DFT (PBEsol) run on monoclinic Ba₂HgO₂Br₂ (C2/m), +1.2% uniaxial strain parallel to [001] finished: calculated band gap = 3.4 eV
DFT-LDA run on cubic MgNbRuIr (F4̄3m) finished: shear modulus (Hill average) = 110.2 GPa, Young's modulus (Hill average) = 285.9 GPa, elastic constant C11 = 372.2 GPa, elastic constant C12 = 167.9 GPa, elastic constant C44 = 115.8 GPa, Poisson's ratio (Hill average) = 0.298
r2SCAN meta-GGA run on trigonal GaSc₃N₃As (P3m1) finished: calculated band gap = 0.0 eV
PET-OMAD-S (machine-learned potential) run on PtRh3Cu2Al6 (I4mm) finished: shear modulus (Hill average) = 61.23 GPa, Young's modulus (Hill average) = 163.3 GPa, highest zone-centre vibration of the computed cell = 350.7 cm⁻¹, Poisson's ratio (Hill average) = 0.333, longitudinal speed of sound in a polycrystal = 5.432 km/s, transverse speed of sound in a polycrystal = 2.716 km/s
SevenNet-0 (machine-learned potential) run on orthorhombic Hf₂PtNi (Amm2) finished: lowest optical phonon at the zone centre (negative if imaginary) = 66.47 cm⁻¹
SCAN+rVV10 run on tetragonal AgGaSn₂ (P4/mmm) (remark: doubtful) finished: mean Fermi velocity = 9.362 10⁵ m/s
PBEsol+DMFT run on skutterudite CoSb₃, external pressure of 1.5 GPa finished: largest lasting moment of a d shell in the paramagnet = 0.031 μB, largest instantaneous moment of a d shell = 1.312 μB
HISS run on SrMgOTe (P63mc) finished: calculated band gap = 3.5 eV
PET-OMat-S+D3(BJ) (machine-learned potential) run on LiNbO2 (P63/mmc), +2% biaxial strain in the (10-10) plane, other dimensions held finished: energy relative to the unstrained cell = 8.918 meV/atom, mean in-plane stress, positive in tension = 6.900 GPa
PET-OMat-S+D3(BJ) (machine-learned potential) run on stibnite Sb2S3 (Pnma) finished: energy of formation = -0.4 eV per atom [experiment: formation enthalpy -36 kcal/mol (298 K)]
PET-OMat-S (machine-learned potential) run on rhombohedral Sc₄Au₃In (R3̄m), external pressure of 3 GPa finished: volume = 20 Å³ per atom
DFT (PBEsol) run on AgTe2S (Cm) finished: volume = 25 Å³ per atom